crystal  space group  system  functional  remark  result  experiment
rhombohedral Ga2Al3PSb4  #160  -  GGA-PBEsol  -  lowest optical phonon at the zone centre (negative if imaginary) 36.21 cm⁻¹  -
monoclinic Ti3IrSi4  #6  Ga_Si defect (site 1 of 4), 25% Ga  GGA-PBE  doubtful: the average over energy may be far from the value at the Fermi level itself, and can even change the other way  density of states within about 0.4 eV of the Fermi level 0.536 states/eV per atom  -
rock-salt TiN  Fm-3m  (110) surface, 10.4 Å film  GGA-PBEsol  -  work function 3.21 eV  TiN (Fm-3m): work function = 3.74 eV (approximate value)
(100)-oriented orthorhombic CsCNS surface  #62  12.3 Å film  r²SCAN  -  electron affinity 0.91 eV  -
monoclinic Hf2ZrS6  #12  -  SevenNet-l3i5+D3(BJ) (machine-learned potential)  -  lowest optical phonon at the zone centre (negative if imaginary) 52.97 cm⁻¹  -
Mg3Zn2O5  C2/m  neutral O vacancy (next to 3 Mg and 3 Zn), 30-atom cell, from the pure elements  GGA-PBEsol  -  defect formation energy 5.10 eV  -
orthorhombic NiSi2  #71  Zn_Si defect, under +2% of biaxial strain in the (110) plane, 1 in 16  PET-OMAD-S (machine-learned potential)  -  substitution energy -0.30 eV  -
GeSiO4  Pmn21  (100) surface, 4.2 Å film  HSE06@PBE  -  theoretical band gap 1.88 eV  -
monoclinic IrCoGeSi  #4  -  optB86b-vdW  doubtful: it includes the strain energy of another functional's geometry  energy of formation -0.34 eV/atom  -
(10-11)-oriented trigonal SrZn2Sb2 surface  #164  6.9 Å film  r2SCAN+D4  doubtful: it includes the strain energy of another functional's geometry  surface energy 0.70 J/m2  -
rhombohedral AgAlSSe  #160  under +3% of biaxial strain in the (0001) plane (on the ordered crystal's own axes)  GGA-PBEsol  -  theoretical gap between filled and empty levels 0.000 eV  -
(001)-oriented tetragonal GaAl2 surface  #139  17.6 Å film  PBE+D2  -  work function 4.21 eV  -
W3MoS2Se6  Cm  neutral Se-on-S antisite (site 2 of 2), 24-atom cell  rev-vdW-DF2  -  mean outward shift of the defect site's first shell of neighbours 0.028 Å; largest shift of a host atom 0.028 Å  -
L12 Fe3Pt  #221  Pb_Pt defect, 25% Pb  GGA-PBEsol  doubtful  change in volume per atom 2.142 %  -
(100)-oriented t-ZrO2 surface  -  9.0 Å film  RPBE  doubtful: it includes the strain energy of another functional's geometry  surface energy 1.31 J/m2  ZrO2 (tetragonal, P42/nmc): mean surface energy = 0.9 J/m² (nanostructure, surface enthalpy, nanocrystalline samples, area from XRD crystallite size, oxide melt solution calorimetry)
(11-20)-oriented trigonal Ga3PAsSb surface  #156  8.0 Å film  LDA  -  mean distance to the nearest neighbour 2.403 Å; distance between the film's outermost nuclei 7.146 Å; shortest distance between two atoms 2.302 Å  -
rock-salt HfN  Fm-3m  (001) surface, 9.1 Å film  MACE-MPA-0 (machine-learned potential)  -  surface energy 1.36 J/m2  -
(10-10)-oriented wurtzite HgSe surface  -  11.3 Å film  GGA-PBEsol  -  ionization energy 5.27 eV  HgSe (F-43m): ionisation energy = 5.8 eV (photoelectric threshold)
MoSeTe  Pmn21  sheet, 2 layers  r²SCAN  doubtful  ionization energy 5.09 eV  -
HfPtSi  F-43m  neutral Hf vacancy, 24-atom cell  GGA-PBEsol  -  mean outward shift of the defect site's first shell of neighbours -0.067 Å; largest shift of a host atom 0.067 Å  -
hexagonal CsVF4  #189  -  GGA-PBE  -  net moment 0.33 μB/atom  -
tetragonal RbK3Bi8  #115  -  GGA-PBE  -  volume 38.0 Å³/atom  -
rhombohedral Ge2SiN4  #160  -  GGA-PBE  -  lattice constant a 5.757 Å; lattice constant c 14.09 Å; density 5.651 g/cm³; mean distance to the nearest neighbour 1.882 Å; mean distance from Si to its 4 nearest neighbours 1.874 Å  -
(001)-oriented tetragonal Sc4InN5 surface  #87  4.5 Å film  GGA-PBE  -  mean distance to the nearest neighbour 2.165 Å; distance between the film's outermost nuclei 2.520 Å; shortest distance between two atoms 2.132 Å  -
W4S3Te5  Cm  Sb substituting for Te (site 2 of 5), 10% Sb  SCAN  doubtful  theoretical widest gap near the Fermi level 0.596 eV  -
rhombohedral SnSi6Ge7  #146  C_Ge defect (site 3 of 3), 1 in 21  GGA-PBEsol  -  substitution energy 1.19 eV  -
InGaSeTe  C2  (100) surface, 12.7 Å film  HSE06@PBE  -  theoretical band gap 1.26 eV  -
PdSeS  Pca21  (100) surface, 5.7 Å film  GGA-PBEsol  -  mean distance to the nearest neighbour 2.252 Å; distance between the film's outermost nuclei 4.096 Å; shortest distance between two atoms 2.184 Å  -
Cd3HgSeTe3  R3m  -  Stillinger-Weber (force field)  -  lowest optical phonon at the zone centre (negative if imaginary) 33.07 cm⁻¹  -
(100)-oriented orthorhombic ScTaB2 surface  #31  6.3 Å film  GGA-PBEsol  -  work function 3.67 eV  -
bridgmanite (MgSiO3)  #62  v_O⁰ defect (3-fold site), 40-atom cell  HSE06@PBE  -  theoretical widest gap near the Fermi level 3.885 eV; theoretical gap between filled and empty levels 3.885 eV  undoped MgSiO3 (enstatite, Pbca): band gap = 8.8 eV (300 K, normal-incidence specular reflectance)
tetragonal AgInTe2  #122  -  HSE06@PBE  -  theoretical smallest direct gap 0.855 eV  smallest direct gap = 1.12 eV (300 K, absorption)